DFT results

We ran DFT-PBEsol on the (100) surface of CoPt2 in I4/mmm (5.4 Å film) and found that its work function is 5.19 eV.

When the (100) face of rutile CrO2 (11.0 Å thick film) is calculated with rev-vdW-DF2+U, the work function is 7.03 eV.

We ran DFT-PBEsol on the (100) face of Sn2Al2Ba in P4/nmm (10.1 Å thick film) and found that its work function is 3.72 eV.

We ran DFT-PBEsol on the (110) face of Al2Cu4Sr3 in C2/m (16.0 Å thick film) and found that its work function is 2.95 eV.